At the r²SCAN level, Ba2Sr3Si7 (space group No. 189) (remark: metallic, and in good metals electrons carry most of the heat) shows a Pugh's ductility index (B/G) of 1.53, a longitudinal wave speed cL of 4.96 km/s, a transverse wave speed cT of 2.93 km/s, a Debye-averaged speed of sound of 3.25 km/s, a Debye temperature θD of 324 K and a κL,min of 0.68 W m⁻¹ K⁻¹. According to r²SCAN, Ti8FeCu3 (space group No. 123) (remark: metallic, and in good metals electrons carry most of the heat) has a Pugh's ductility index (B/G) of 2.18, a longitudinal wave speed cL of 6.21 km/s, a transverse wave speed cT of 3.31 km/s, a Debye-averaged speed of sound of 3.70 km/s, a Debye temperature θD of 447 K and a κL,min of 1.2 W m⁻¹ K⁻¹.